Calculated properties

| Crystal | Case | Method | Remark | Mean initial-state ΔE_B(O 1s) relative to the same atoms with no defect [eV] |
|---|---|---|---|---|
| amorphous ternary oxide containing gallium and zinc in a mole ratio of 1 to 5 | 14 O atoms (those within 4 Å of the defect) at an O vacancy holding one H (charge -1; as H on metal; the missing O was bonded to 2 Ga and 1 Zn; nearest metals Ga at 1.4 Å, Ga at 1.6 Å, Zn at 1.7 Å, Zn at 3.2 Å and Zn at 3.3 Å) | r2SCAN | not checked against measurements; a learned potential made the glass; it may ionize in a larger cell; metals trap two of the electrons, and in HSE06 such forms are almost never as stable as charge +1; without the cell's charged background, about 0.2 eV higher per unit of positive charge | -0.19 |
| amorphous ternary oxide containing indium and gallium in a mole ratio of 3 to 1 | 11 O atoms (those within 4 Å of the defect) at an O vacancy (charge +2; the missing O was bonded to 3 In; nearest metals In at 2.2 Å, In at 2.3 Å, In at 2.4 Å, Ga at 3.6 Å and Ga at 3.8 Å) | r2SCAN | not checked against measurements; a learned potential made the glass; includes a lasting rearrangement of the glass; without the cell's charged background, about 0.2 eV higher per unit of positive charge | 0.27 |
| amorphous ternary oxide containing indium and zinc in a mole ratio of 1 to 2 | 12 O atoms (those within 4 Å of the defect) at interstitial H (charge -1; as H on metal; nearest metals Zn at 1.6 Å, In at 2.2 Å, Zn at 2.4 Å, Zn at 3.1 Å and In at 3.3 Å) | r2SCAN | not checked against measurements; a learned potential made the glass; usually not the lowest form at this charge; without the cell's charged background, about 0.2 eV higher per unit of positive charge | -0.15 |
| amorphous In-Ga-Zn oxide (In:Ga:Zn = 1:1:4) | 11 O atoms (those within 4 Å of the defect) at an O vacancy (charge 0; the missing O was bonded to 2 Ga and 2 Zn; nearest metals Ga at 1.5 Å, Ga at 1.6 Å, Zn at 2.5 Å, Zn at 2.8 Å and Zn at 3.3 Å) | r2SCAN | not checked against measurements; a learned potential made the glass; includes a lasting rearrangement of the glass | -0.09 |